Calculated properties

We ran r2SCAN+rVV10 on In10 Mg1 S8 Se8 (R-3m, No. 166) and found that its energy above competing phases is 30 meV/atom.

We ran DFT (r2SCAN) on Be5 Hf3 Mn1 (P-62m, No. 189) and found that its bulk modulus is 120 GPa.

We ran DFT (r2SCAN) on O5 Ti1 Tl2 (Pnma, No. 62) and found that its density is 8.66 g/cm³, its energy above competing phases is -11 meV/atom and its cohesive energy is 4.63 eV/atom.

We ran r2SCAN+rVV10 on the (001) surface of MgIn4 (I4/mmm) and found that its work function is 4.12 eV.

We ran DFT (r2SCAN) on the (110) surface of ScTaAl2 (P4/mmm) and found that its work function is 3.77 eV.

We ran DFT (r2SCAN) on As4 C6 Hf1 Mg1 Nb7 (Pm, No. 6) and found that its volume is 14.7 Å³/atom.

We ran hybrid DFT (HSE06) on GdPaSn2V8O28 (P-1) and found that its calculated band gap is 4.20 eV.

When H2SiCO (I4/m) (no spin) is calculated with r2SCAN+rVV10, the formation energy is -1.07 eV/atom.

When LaNb2O6 (Pmma) is calculated with DFT (r2SCAN) (remark: the magnetic order is undecided), the largest atomic moment is 0.10 μB, the magnetisation is 0.04 T, the size of the spin polarisation at Fermi level is 52 % and the lead of parallel spins over the best other order is 3 meV per magnetic atom.

When the (1 0 1) face of B2 Cs1 Ir2 (Fddd, No. 70) is calculated with r2SCAN+rVV10, the surface energy is 0.70 J/m2.

We ran DFT (r2SCAN) on Cu2 La1 Ni1 Sr1 (Cmcm, No. 63) and found that its magnetic moment is 0.00 μB/atom.

We ran r2SCAN+rVV10 on the (0 1 0) face of Mg3 Na6 Se12 Si4 (P2, No. 3) and found that its surface energy is 0.44 J/m2.

When Ga1 Nb1 O48 Si22 (C2, No. 5) is calculated with r2SCAN+rVV10, the volume is 12.6 Å³/atom.

When Li1 P4 Si3 Sn1 (C2/m, No. 12) is calculated with r2SCAN+rVV10, the mean surface energy of the equilibrium shape is 0.41 J/m², the share of the equilibrium shape on its main form of face is 40 %, the flatness of the equilibrium shape is 1.11, the elongation of the equilibrium shape is 2.89, the sphericity of the equilibrium shape is 0.77 and the formation energy of a 5 nm particle is -0.176 eV per atom.

We ran hybrid DFT (HSE06) on B31 Be1 N31 O1 (R3m, No. 160) and found that its calculated band gap is 5.46 eV.

We ran DFT (r2SCAN) on HfIr3 (P63/mmc) and found that its magnetic moment is 0.00 μB/atom.

We ran an optimally tuned hybrid (PBE-based) on CsCuHfSe3 (Cmcm) and found that its tuned share of exact exchange at short range is 31.9 % and its spread of the Wannier function that it's tuned on is 2.93 Å².

When the (1 0 0) face of Hf3 O20 Sn7 (P2/m, No. 10) is calculated with DFT (r2SCAN), the surface energy is 1.46 J/m2.

When Ba3 Hf1 O5 (P4/mmm, No. 123) is calculated with DFT (r2SCAN), the formation energy is -3.26 eV/atom.

When Cu5 Y3 (Cmcm, No. 63) (elements: metals) is calculated with DFT (r2SCAN) (remark: another defect is cheaper), the energy of the cheapest swap of two unlike atoms is 2.21 eV.

We ran vdW-DF3-opt2 on Pb3 S4 Ta2 (R-3m, No. 166) and found that its formation energy is -0.82 eV/atom.

We ran DFT (PBEsol) on Bi12 Mo1 O20 (I23, No. 197) and found that its formation energy is -1.29 eV/atom.

When the (001) surface of Hf3BN (P21/m) is calculated with DFT (r2SCAN), the surface energy is 2.76 J/m2.

When Y2ZnSe4 spinel is calculated with r2SCAN+rVV10, the binding energy of a hydrogen-like donor is 14.3 meV, the orbital radius of a hydrogen-like donor is 34.1 Å and the static permittivity that screens a point charge is 14.7.